Calculated properties

[the study of doping limits (r²SCAN+rVV10, against HSE06's band edges)] Hg2CdTe2S [Cmc21]: n-type Fermi-level pinning position below the conduction band edge = -0.50 eV, Fermi-level limit for hole doping, measured upward from the top of the valence band = -0.08 eV, larger of the n-type and p-type doping limits = -0.08 eV
[the study of doping limits (r²SCAN, against HSE06's band edges)] Ga2ZnO4 spinel: n-type Fermi-level pinning position below the conduction band edge = -0.41 eV, Fermi-level limit for hole doping, measured upward from the top of the valence band = 2.04 eV
[the study of doping limits (r²SCAN, against HSE06's band edges)] ZrMgO3 [R3c]: n-type Fermi-level pinning position below the conduction band edge = 0.987 eV, Fermi-level limit for hole doping, measured upward from the top of the valence band = 2.21 eV
[the study of doping limits (r²SCAN+rVV10, against HSE06's band edges)] Cu2ZnGeTe3S [Cm]: n-type Fermi-level pinning position below the conduction band edge = 0.20 eV, Fermi-level limit for hole doping, measured upward from the top of the valence band = -0.29 eV, doping limit (lesser of n-type and p-type) = -0.29 eV
[the study of doping limits (r²SCAN, against HSE06's band edges)] LiCs2PSe4 [Fddd]: n-type Fermi-level pinning position below the conduction band edge = 0.555 eV
[the study of doping limits (r²SCAN, against HSE06's band edges)] In2CaO4 [Pnma]: n-type Fermi-level pinning position below the conduction band edge = -0.18 eV, Fermi-level limit for hole doping, measured upward from the top of the valence band = 0.95 eV
[the study of doping limits (r²SCAN+rVV10, against HSE06's band edges)] RbBC4N4 [I41/a]: n-type Fermi-level pinning position below the conduction band edge = 1.60 eV
[the study of doping limits (r²SCAN, against HSE06's band edges)] monoclinic Ga2S3: n-type Fermi-level pinning position below the conduction band edge = 0.22 eV, Fermi-level limit for hole doping, measured upward from the top of the valence band = 0.25 eV, larger of the n-type and p-type doping limits = 0.25 eV
[the study of doping limits (r²SCAN, against HSE06's band edges)] In4AsP3 [Amm2]: n-type Fermi-level pinning position below the conduction band edge = -0.98 eV, Fermi-level limit for hole doping, measured upward from the top of the valence band = -0.47 eV
[the study of doping limits (r²SCAN, against HSE06's band edges)] AlYTeO6 [P-31c]: n-type Fermi-level pinning position below the conduction band edge = 1.25 eV, Fermi-level limit for hole doping, measured upward from the top of the valence band = 1.58 eV
[the study of doping limits (r²SCAN, against HSE06's band edges)] Zr3Ba4O10 [I4/mmm]: n-type Fermi-level pinning position below the conduction band edge = -0.39 eV, Fermi-level limit for hole doping, measured upward from the top of the valence band = 0.99 eV
[the study of doping limits (r²SCAN, against HSE06's band edges)] Y2O4 [C2/m]: n-type Fermi-level pinning position below the conduction band edge = 3.02 eV, Fermi-level limit for hole doping, measured upward from the top of the valence band = 0.14 eV, doping limit (lesser of n-type and p-type) = 0.14 eV
[the study of doping limits (r²SCAN+rVV10, against HSE06's band edges)] YSbSe3 [P21/m]: n-type Fermi-level pinning position below the conduction band edge = 0.30 eV, Fermi-level limit for hole doping, measured upward from the top of the valence band = -0.08 eV, larger of the n-type and p-type doping limits = 0.30 eV
[the study of doping limits (r²SCAN, against HSE06's band edges)] Mg2CaN2 [P-3m1]: n-type Fermi-level pinning position below the conduction band edge = 0.33 eV, Fermi-level limit for hole doping, measured upward from the top of the valence band = 0.20 eV
[the study of doping limits (r²SCAN, against HSE06's band edges)] AlHg2CuS4 [I-4]: n-type Fermi-level pinning position below the conduction band edge = 0.11 eV, Fermi-level limit for hole doping, measured upward from the top of the valence band = 0.33 eV
[the study of doping limits (r²SCAN, against HSE06's band edges)] Aurivillius-phase Ta2Bi2SrO9 [Cmc21]: n-type Fermi-level pinning position below the conduction band edge = 0.64 eV, Fermi-level limit for hole doping, measured upward from the top of the valence band = 1.39 eV